formula & symmetry & system & functional & remark & result \\
\hline
monoclinic AgSCN & - & (10$\bar{1}$) slab, top layer a half-occupied layer of Ag$_{2}$N$_{2}$, then C & r2SCAN & - & surface energy 0.13 J/m² \\
Sc$_{6}$WO$_{12}$ & R$\bar{3}$ & Sc vacancy defect ($\mathrm{Vac_{Sc}}$) & r²SCAN with HSE06 band edges & - & unpaired electrons (charge +3) 2; unpaired electrons (charge +2) 1; unpaired electrons (charge +1) 0.00; unpaired electrons (charge 0) 1; unpaired electrons (charge -1) 0.00; unpaired electrons (charge -3) 0.00 \\
diamond-cubic Ge & - & Cr interstitial defect ($\mathrm{Cr_{i}}$), under the most favorable growth conditions for the defect & r²SCAN with HSE06 band edges & further charges may be stable & formation energy with Fermi level at valence band top (charge +2) 2.04 eV; formation energy with Fermi level at valence band top (charge +1) 1.80 eV \\
LaAsO$_{3}$ & R$\bar{3}$m & - & r²SCAN+rVV10 & - & layer thickness between outermost nuclei 4.76 Å; layer strain when freed 0.3 %; layer spacing in the crystal 5.38 Å; shortest contact between layers 3.32 Å \\
c-Si & - & As–Cl defect pair ($\mathrm{As_{Si}}$–$\mathrm{Cl_{i}}$) & HSE06 & - & binding energy (positive if they attract) (Fermi level at the valence band's top) -0.33 eV; binding energy (positive if they attract) (Fermi level at mid-gap) -0.11 eV; binding energy (positive if they attract) (Fermi level at the conduction band's bottom) 0.96 eV; binding energy (positive if they attract) (between neutral defects) 0.96 eV \\
ZnGa$_{2}$O$_{4}$ & Imma & (011) slab, top layer a half-occupied layer of Zn$_{2}$Ga, then O & r2SCAN & - & tensile surface stress averaged over directions -6.7 N/m \\
Ba$_{3}$Hf$_{2}$O$_{7}$ & I4/mmm & Ba vacancy defect ($\mathrm{Vac_{Ba}}$), at (0, 0, 0.19), Wyckoff 4e, for the growth condition that minimizes the defect's E$_{f}$ & r²SCAN with HSE06 band edges & - & formation energy with Fermi level in mid gap 0.58 eV \\
KAgHfTe$_{2}$Se & P2$_{1}$/m & Se vacancy defect ($\mathrm{Vac_{Se}}$), under the most favorable growth conditions for the defect & r²SCAN+rVV10 with HSE06 band edges & - & formation energy with Fermi level at valence band top (charge +2) 1.74 eV \\